Within r2SCAN+rVV10, C₂₆H₃₂Cl₂MnN₄O₂ (P1̄, No. 2) is found to have a formation energy per atom of -0.23 eV per atom.

Sr₄PI₅ (C2/m, No. 12) was studied in r2SCAN+rVV10, where its formation energy per atom equals -1.84 eV per atom.

LiFePtO₄ (Imma, No. 74) was studied in r2SCAN+U, where its formation energy per atom equals -1.45 eV per atom.

LuPt₂Be (Cmcm, No. 63) was studied in r²SCAN, where its formation energy per atom equals -1.10 eV per atom.

SrAg₃In₉ (C2/m, No. 12) was studied in r²SCAN, where its formation energy per atom equals -0.14 eV per atom.

Within r2SCAN+U, SrVSi₂O₆ (C2/c, No. 15) is found to have a formation energy per atom of -3.06 eV per atom.

Within r2SCAN+rVV10, Cs₂PdBr₄Cl₂ (I4/mmm, No. 139) is found to have a formation energy per atom of -1.30 eV per atom.

Li3IO4 (Pmn21) was studied in r²SCAN, where its formation energy per atom equals -1.42 eV per atom.

Within r2SCAN+rVV10, C26H22Br2N2O2 (P-1) is found to have a formation energy per atom of -0.11 eV per atom.

Within r²SCAN, YIr₃Zn₂ (P6/mmm, No. 191) is found to have a formation energy per atom of -0.46 eV per atom.

Ca₂CuZn₆ (P3̄m1, No. 164) was studied in r²SCAN, where its formation energy per atom equals -0.21 eV per atom.

Within r²SCAN, SrPt₃P (P4mm, No. 99) is found to have a formation energy per atom of -0.93 eV per atom.

Within r²SCAN, Mg₂CoGa₈ (P4/mmm, No. 123) is found to have a formation energy per atom of -0.08 eV per atom.

Within r²SCAN, ZnPtPuO₆ (P3̄1c, No. 163) is found to have a formation energy per atom of -1.66 eV per atom.

Ca₇Pd₃ (P6₃mc, No. 186) was studied in r²SCAN, where its formation energy per atom equals -0.48 eV per atom.

CsNaGeF₆ (Pbcm, No. 57) was studied in r²SCAN, where its formation energy per atom equals -2.97 eV per atom.

Within r2SCAN+U, KTlPuBr₆ (P3̄1c, No. 163) is found to have a formation energy per atom of -1.56 eV per atom.

Within r²SCAN, Y₃RhPt₂GaSn₂ (Amm2, No. 38) is found to have a formation energy per atom of -1.12 eV per atom.

Within r²SCAN, AuSbO₃ (C2/m, No. 12) is found to have a formation energy per atom of -0.97 eV per atom.

Within r²SCAN, TiCoAl₅ (P4/mmm, No. 123) is found to have a formation energy per atom of -0.42 eV per atom.

Within r²SCAN, Ba2ZnGa3 (Fmmm) is found to have a formation energy per atom of -0.47 eV per atom.

C4H8I2N4Zn (P21/c) was studied in r2SCAN+rVV10, where its formation energy per atom equals -0.19 eV per atom.

Within r2SCAN+rVV10, C16H22O14P4Pr2 (P-1) is found to have a formation energy per atom of -1.03 eV per atom.

KCdSn (Imm2, No. 44) was studied in r²SCAN, where its formation energy per atom equals -0.26 eV per atom.